Computed values

Formula & Space group & Method & Result \\
\hline
Ba3ZrV2O9 & C2 & r2SCAN+U & electron density-of-states effective mass 3.3 m₀; Nc at 300 K 1.5e+20 cm⁻³; CB1–CB2 separation within the CBM spin channel 0.04 eV; hole effective mass mp* 5.9 m₀; mdh* 7.7 m₀; effective density of states in the valence band at 300 K 5.3e+20 cm⁻³ \\
Sc3AgAl3Sn2 & P-62m & r²SCAN & ρλ along the worst axis 28.9 ×10⁻¹⁶ Ω m² \\